DFT results

Compound & Symmetry & Case & Functional & Remark & Result \\
\hline
potassium phosphide & No. 194 & (0001)-oriented surface, terminated by K over KP & r2SCAN+rVV10 & - & surface energy 0.3 J m⁻² \\
NaCu2(SeO4)2(OH)2 & C2/m & (20-1) surface, ending in O over O, Se and H & r²SCAN & - & surface energy 0.4 J m⁻² \\
Ni2DyP2(101) & I4/mmm & P-terminated, with Ni beneath & r²SCAN & - & out-of-plane displacement of outer phosphorus atoms (positive away from the slab centre) -0.04 angstrom \\
CaAu0.75Cu0.25In2 & Cmcm & random alloy & r²SCAN & - & ⟨d$_{NN}$(Ca–Au)⟩ 3.20 angstrom; ⟨d$_{NN}$(Ca–Cu)⟩ 3.20 angstrom; ⟨d$_{NN}$(Au–In)⟩ 2.85 angstrom; ⟨d$_{NN}$(Cu–In)⟩ 2.76 angstrom \\
aluminum nitride & - & interstitial Mn atom & HSE & - & FWHM at 300 K of the luminescence from electron capture by a centre of charge +2 0.59 eV \\
Ca$_2$TaN$_3$ & No. 36 & (010)-oriented surface, terminated by N over Ca$_2$Ta & r²SCAN & - & surface energy 1.5 J m⁻² \\
Tb$_3$WO$_6$(BO$_3$) & No. 173 & F substitutional on O, 6c (0.2, 0.73, 0.67) & r2SCAN with HSE06 band edges & further charges may be stable & ZPL (h⁺ capture at q = 0) 3.59 eV; E$_{rel}$ (h⁺ capture at q = 0) 0.93 eV; mean energy of the phonons coupled to hole capture by a centre of charge 0 78 meV; Huang–Rhys factor S (lower bound, hole capture, q = 0) 11.9; classical hole capture barrier (q = 0) 1.90 eV; luminescence band maximum for radiative capture of a hole by the defect with charge 0 2.66 eV \\
gallium(III) arsenide & - & Au substitutional on Ga & r2SCAN with HSE06 band edges & - & FWHM at 300 K of the luminescence from electron capture by a centre of charge 0 0.23 eV \\